DFT results

PtZnAl4 [I41/amd] | r2SCAN | position of the reflectivity dip 560 nm | dip reflectance 34 %